- Rh2CuSb (Fm-3m): r2SCAN+rVV10 (remark: the magnetic order is undecided) magnetization M 0.05 μB/atom
- Zr₃PtC(100) (Pnma), slab: large: the study of adsorption in HSE06+D4 (starting from r2SCAN+rVV10's structures) HSE06-D4 adsorption energy of CO -2.95 eV
- Sr₈ZrTi₇O₂₄ (I4mm): HSE06 hybrid DFT calculated bandgap energy 3.42 eV
- ZrNF(100) (P2₁/c): r2SCAN meta-GGA E_surf 0.82 J m-2
- brownmillerite Sr₂In₂O₅: r2SCAN+rVV10 (remark: or more) mh* along the heaviest direction 50 m₀
- Mn₃Al₅(001) (P4/mmm): r2SCAN meta-GGA E_surf 1.34 J m-2
- NaTbP2S6 (P-1): r2SCAN, averaged at 300 K, over all directions average effective mass of holes 2.10 m₀
- TiGeO4 (Cmmm): r2SCAN meta-GGA elongation of the Wulff polyhedron 1.32, flatness of the Wulff construction 1.36, proportion of the equilibrium particle surface occupied by the dominant facet type 26 %, Wulff-averaged surface energy 1.14 J m-2, formation energy E_f of 5 nm NPs -2.464 eV/atom, sphericity of the equilibrium crystal shape 0.914
- BeZnGe₂As₄ (I4̄2m), In_Ge center: a hydrogen-like model (on r2SCAN's band mass) (remark: a hydrogen-like estimate) acceptor level above the VBM 0.02 eV, ionisation energy of the defect's deepest level with respect to the closer band edge 0.02 eV
- Sr5Bi2O2 (P4/mmm), (101) surface: r2SCAN meta-GGA (remark: may be polar) E_surf 0.79 J m-2
- KCdGe (P2₁/c): r2SCAN meta-GGA calculated bandgap energy 0.00 eV
- Cu₄Ag (I4/m): r2SCAN meta-GGA mass per unit volume 9.51 g/cc, energy relative to the most stable decomposition products 85 meV per atom, cohesion energy 3.60 eV/atom, density of states at the Fermi level 0.28 per eV per atom
- WBe8Sn3Si4P16 (I-4): r2SCAN meta-GGA (remark: the magnetic order is undecided) maximum local magnetic moment 0.98 μB, magnetization 0.04 T
- Zr₆Co₂N (C2/m): r2SCAN meta-GGA modulus of elasticity in shear 49 GPa, E 130 GPa
- Sc₆Pt₅ (I4/mmm): r2SCAN+rVV10 volume per atom 18.1 A^3/atom
- Hf₄GaN₂(130) (Cmcm): r2SCAN meta-GGA E_surf 1.73 J m-2